formula & space group & case & method & result \\
\hline
Sr3LaFe4C4 & I4mm & on the lattice of Ca3LaFe4C4 & HSE & density of states within about 0.4 eV of the Fermi level 0.387 states/eV per atom \\
CdI2-type vanadium ditelluride & - & - & HSEsol & density of states within about 0.4 eV of the Fermi level 0.399 states/eV per atom; spin polarisation near the Fermi level 38.55 %; largest spin moment on one atom 1.873 μB \\
TaNbC₂ & P6̄ & - & HISS & density of states within about 0.4 eV of the Fermi level 0.306 states/eV per atom \\
La₄Ga₂Si₃Ge₃ & C2 & - & WC & density of states within about 0.4 eV of the Fermi level 0.419 states/eV per atom \\
Sc₂ZrTiAg₈ & I4/mmm & - & r²SCAN & density of states within about 0.4 eV of the Fermi level 0.378 states/eV per atom; spin polarisation near the Fermi level 9.32 %; highest zone-centre vibration of the computed cell 235.1 cm⁻¹; largest spin moment on one atom 1.088 μB; energy of mixing from ScTiAg4 and ScZrAg4 in the P4/mmm structure -8.098 meV/atom \\
In2Al5As6Bi & R3m & - & TASK & density of states within about 0.4 eV of the Fermi level 0.069 states/eV per atom \\
Mo₃ZrSe₈ & P3̄m1 & on the lattice of Hf3ZrSe8 & rVV10 & density of states within about 0.4 eV of the Fermi level 0.931 states/eV per atom; spin polarisation near the Fermi level 0.91 %; largest spin moment on one atom 0.101 μB \\
ZrNbTiN3 & P-3m1 & - & MS-PBEl & density of states within about 0.4 eV of the Fermi level 0.310 states/eV per atom \\